Calculated properties

When a (100) slab of Zr₂InAl in I4̄m2, no. 119 (8.3 Å thick) is calculated with TM, the electronic density of states near the Fermi level (within about 0.2 eV) is 0.838 states/eV per atom.

When In₂Ga₃N₃As₂ in Cm, no. 8 is calculated with r2SCAN+D3(BJ)-ATM, the electronic density of states near the Fermi level (within about 0.2 eV) is 0.059 states/eV per atom.

We ran HSE06 on MoRh2Co in I4/mmm and found that its electronic density of states near the Fermi level (within about 0.2 eV) is 0.429 states/eV per atom, its spin polarization P close to the Fermi level is -20.03 % and its max. atomic spin moment ms is 2.338 μ_B.

We ran r2SCAN on PuRu2Si2 in I4/mmm and found that its electronic density of states near the Fermi level (within about 0.2 eV) is 0.785 states/eV per atom, its spin polarization P close to the Fermi level is 22.34 % and its max. atomic spin moment ms is 5.037 μ_B.

When a (101) slab of Hf₅Te₄ in I4/m, no. 87 (14.1 Å thick) is calculated with r2SCAN+D3(BJ), the electronic density of states near the Fermi level (within about 0.2 eV) is 0.595 states/eV per atom.

We ran PBEsol on a slab cut parallel to the (010) plane of MoPt₅ (slab thickness of about 12 Å) and found that its electronic density of states near the Fermi level (within about 0.2 eV) is 1.256 states/eV per atom.

When Rh₃In₄ in R3̄m, no. 166 is calculated with r2SCAN+SOC, the electronic density of states near the Fermi level (within about 0.2 eV) is 0.482 states/eV per atom.

When Mg₄La₂PtCu in Amm2, no. 38 is calculated with PBEsol, the electronic density of states near the Fermi level (within about 0.2 eV) is 0.568 states/eV per atom, the shear modulus (VRH average) is 29.13 GPa, the modulus of elasticity (Hill average) is 74.87 GPa, the Hill-averaged Poisson ratio is 0.285, the isotropic aggregate VP is 4.091 km s⁻¹ and the transverse elastic wave velocity in the polycrystal is 2.243 km s⁻¹.

We ran HSE06 on a slab cut parallel to the (100) plane of Mn₂AlSi (≈8-Å-thick layer with the outermost Al substituted by Ga, indices in the ordered crystal's lattice basis) and found that its electronic density of states near the Fermi level (within about 0.2 eV) is 0.313 states/eV per atom, its spin polarization P close to the Fermi level is -4.15 % and its max. atomic spin moment ms is 3.714 μ_B.

We ran r2SCAN+SOC on a (112̄0) slab of BaMgCu₂ in R3̄m, no. 166 (4.5 Å thick) (remark: doubtful) and found that its electronic density of states near the Fermi level (within about 0.2 eV) is 0.372 states/eV per atom.

When a (101̄1) slab of Hf₃N₂ in R3̄c, no. 167 (6.8 Å thick) is calculated with MS-PBEl, the electronic density of states near the Fermi level (within about 0.2 eV) is 0.578 states/eV per atom.

We ran vdW-DF-cx on a (110) slab of AuCuSn₃ in P1̄, no. 2 (7.6 Å thick) and found that its electronic density of states near the Fermi level (within about 0.2 eV) is 0.368 states/eV per atom.

We ran r2SCAN on a (100) slab of CeFe₂P₂ in I4/mmm, no. 139 (3.8 Å thick) (remark: doubtful) and found that its electronic density of states near the Fermi level (within about 0.2 eV) is 0.574 states/eV per atom.

When a (110) slab of HgTl in Pm3̄m, no. 221 (8.0 Å thick) is calculated with optB86b-vdW, the electronic density of states near the Fermi level (within about 0.2 eV) is 0.541 states/eV per atom.

When Sc₃Ir₂Cu in Cmmm, no. 65 is calculated with r2SCAN, the electronic density of states near the Fermi level (within about 0.2 eV) is 0.491 states/eV per atom.

When a (112̄0) slab of CdBiSb in P3m1, no. 156 (10.6 Å thick) is calculated with PBEsol (remark: doubtful), the electronic density of states near the Fermi level (within about 0.2 eV) is 0.408 states/eV per atom.

When a (110) slab of Ti₃MoCu₂ in P4/mmm, no. 123 (8.9 Å thick) is calculated with LDA, the electronic density of states near the Fermi level (within about 0.2 eV) is 1.190 states/eV per atom.

When a (100) slab of MgHfZn in P4/nmm, no. 129 (6.4 Å thick) is calculated with HSE06, the electronic density of states near the Fermi level (within about 0.2 eV) is 0.539 states/eV per atom.

We ran r2SCAN on ScHfCo2 in P4/mmm and found that its electronic density of states near the Fermi level (within about 0.2 eV) is 0.349 states/eV per atom, its average vF is 5.736 10⁵ m/s, its spin polarization P close to the Fermi level is 58.76 % and its max. atomic spin moment ms is 1.196 μ_B.

When a (110) slab of V₂MoAu in P4/mmm, no. 123 (8.8 Å thick) is calculated with PBEsol, the electronic density of states near the Fermi level (within about 0.2 eV) is 1.104 states/eV per atom.

We ran r2SCAN+D3(BJ) on LuHCl in R-3m and found that its electronic density of states near the Fermi level (within about 0.2 eV) is 0.133 states/eV per atom.

When a (100) slab of Ti₄Fe in I4/m, no. 87 (14.1 Å thick) is calculated with LDA, the electronic density of states near the Fermi level (within about 0.2 eV) is 1.269 states/eV per atom.

When the (101) surface of Mn2AgAl3 in P4/mmm (10.7 Å film) is calculated with HSE06, the electronic density of states near the Fermi level (within about 0.2 eV) is 0.304 states/eV per atom, the spin polarization P close to the Fermi level is -20.23 % and the max. atomic spin moment ms is 4.190 μ_B.

We ran r2SCAN+SOC on a (010) slab of Mg₅Rh₆Bi in Cmmm, no. 65 (19.8 Å thick) and found that its electronic density of states near the Fermi level (within about 0.2 eV) is 0.399 states/eV per atom.